Calculated properties

| Compound | Symmetry | Case | Functional | Remark | Ionization potential [eV] |
|---|---|---|---|---|---|
| LuInO3(100) slab | C2/m | thickness t = 17.5 Å | PBE | - | 6.22 |
| GeZrO4(100) slab | Cmmm | thickness t = 6.6 Å | HSE06@PBE | - | 9.19 |
| LaYO3 (lanthanum yttriate) | P3m1 | (11-20) facet, thickness t = 5.7 Å | HSE06@PBE | - | 5.02 |
| ordered InTe0.5Se0.5 | R3m | two-dimensional structure, number of layers: 3 | HSE06@PBE | doubtful | 5.16 |
| In3GaN4 | R3m | (11-20) surface, 8.6 Å film | PBE0 | - | 6.16 |
| rocksalt magnesium monosulfide(001) slab | Fm-3m | thickness t = 10.4 Å | HSE06@PBE | - | 6.27 |
| BaPbSn2F8 | C2/m | two-dimensional structure, number of layers: 2 | rev-vdW-DF2 | - | 6.07 |
| LiInO2 | I41/amd | (001) surface, 7.1 Å film | PBE+D3(BJ) | - | 5.29 |
| ScCu3In2O6(010) slab | C2/m | thickness t = 14.8 Å | r2SCAN+D3(BJ)-ATM | - | 4.27 |
| NaNbO3 (sodium metaniobate) | R3c | (11-20) facet, thickness t = 10.8 Å | PBE | - | 6.52 |
| Ca3S2Se(11-20) slab | P-6m2 | thickness t = 6.0 Å | LDA | - | 4.58 |
| 6H-cadmium diiodide | P-3m1 | two-dimensional structure, 1L | PBEsol | - | 6.30 |